Computed values

ordered BeSn0.5Ge0.5P2 (space group #82) was studied in PBEsol, where its mean electron mass equals 0.33 electron masses.
NbZr2HfN4 (space group #47) was studied in PBEsol, where its density equals 9.305 g/cm³, its mean distance to the nearest neighbour equals 2.231 Å, its lattice constant a equals 3.177 Å, its lattice constant b equals 4.500 Å, its lattice constant c equals 6.364 Å and its mean distance from the Nb site to its 6 nearest neighbours equals 2.263 Å.
B19 PtV (+1.5% [001] uniaxial strain) was studied in HSE06, where its lowest optical phonon at the zone centre (negative if imaginary) equals -36.13 cm⁻¹.
Within PET-OMat-S (machine-learned potential), Zn3Mg (space group P63/mmc) is found to have a volume of 16.2 Å³ per atom.